Relaxed structures from a DFT study of the reaction RhCl3* → RhCl2* + Cl* on Si-terminated MnP-type RhSi(011) (axes b < a < c) precovered with 7.6 Cl per nm²

They can include metastable forms and reference structures, such as a clean host or a free molecule. Learned potentials proposed many of the starting structures, and made any amorphous part.

A slab (Cl12Rh48Si48), relaxed in rev-vdW-DF2 with the first 48 atoms held:
108
Lattice="13.2151 0 0 -5.5688 11.9845 0 0 0 25" pbc="T T F"
Si 12.645 1.027 6
Si 5.431 1.414 6
Si 7.949 4.023 6
Si 0.735 4.41 6
Si 3.253 7.019 6
Si 9.255 7.406 6
Si -1.443 10.016 6
Si 4.559 10.403 6
Rh 10.353 0.718 6.726
Rh 1.421 2.201 6.726
Rh 5.657 3.714 6.726
Rh 9.94 5.197 6.726
Rh 0.961 6.71 6.726
Rh 5.244 8.194 6.726
Rh -3.735 9.707 6.726
Rh 0.548 11.19 6.726
Rh 3.475 0.243 6.992
Rh 7.711 1.756 6.992
Rh -1.221 3.239 6.992
Rh 3.015 4.752 6.992
Rh 7.298 6.235 6.992
Rh -1.681 7.748 6.992
Rh 2.602 9.231 6.992
Rh 6.838 10.744 6.992
Si 3.701 2.543 7.718
Si 9.702 2.93 7.718
Si -0.995 5.539 7.718
Si 5.006 5.926 7.718
Si 7.524 8.535 7.718
Si 0.31 8.922 7.718
Si 2.828 11.531 7.718
Si -4.386 11.918 7.718
Si 0.161 2.173 8.795
Si 6.162 2.559 8.795
Si 8.68 5.169 8.795
Si 1.466 5.556 8.795
Si 3.984 8.165 8.795
Si -3.23 8.552 8.795
Si -0.712 11.161 8.795
Si 5.289 11.548 8.795
Rh 6.848 0.35 9.521
Rh 11.084 1.863 9.521
Rh 2.152 3.346 9.521
Rh 6.388 4.859 9.521
Rh -2.544 6.343 9.521
Rh 1.692 7.856 9.521
Rh 5.975 9.339 9.521
Rh -3.004 10.852 9.521
Rh 8.44 2.936 9.711
Rh 8.069 7.409 9.734
Rh 4.229 1.39 9.77
Rh -0.48 4.39 9.759
Rh 3.749 5.949 9.769
Rh -0.944 8.932 9.794
Rh 3.363 10.393 9.787
Rh 7.572 11.922 9.791
Si 9.108 0.736 10.466
Si 1.958 1.073 10.489
Si 4.416 3.737 10.494
Si 10.457 4.06 10.505
Si -0.304 6.713 10.522
Si 5.78 7.064 10.476
Si 8.225 9.71 10.511
Si 1.083 10.072 10.525
Si 11.633 0.8 11.602
Si 0.95 3.517 11.612
Si 9.436 6.386 11.637
Si 4.771 9.372 11.604
Si -2.464 9.812 11.604
Si 5.675 0.442 11.666
Si 6.96 3.796 11.69
Si 2.23 6.785 11.667
Rh 7.713 1.569 12.171
Rh 7.125 6.14 12.178
Rh 3.35 0.123 12.338
Rh -1.328 3.112 12.298
Rh 3.009 4.584 12.275
Rh -1.794 7.588 12.302
Rh 2.465 9.11 12.313
Rh 6.741 10.554 12.297
Rh 0.672 1.133 12.441
Rh 5.007 2.622 12.435
Rh 9.23 4.134 12.451
Rh 0.271 5.665 12.489
Rh 4.514 7.137 12.491
Rh 8.816 8.623 12.492
Rh -0.208 10.134 12.48
Rh 4.142 11.595 12.465
Si 2.71 2.362 13.01
Si 9.794 1.949 13.305
Si 5.261 4.941 13.283
Si -2.005 5.254 13.31
Si 0.421 7.957 13.342
Si -4.291 10.963 13.336
Si 1.876 11.34 13.307
Si 6.609 8.171 13.357
Cl -0.344 2.238 14.394
Cl -3.029 7.963 14.395
Cl 3.358 8.119 14.398
Cl 5.494 10.951 14.384
Cl -1.334 11.146 14.411
Cl 5.502 4.628 15.319
Cl 9.672 2.058 15.36
Cl -1.89 5.142 15.373
Cl 0.345 7.899 15.407
Cl 6.665 8.072 15.417
Cl -4.387 11.024 15.401
Cl 1.817 11.41 15.369
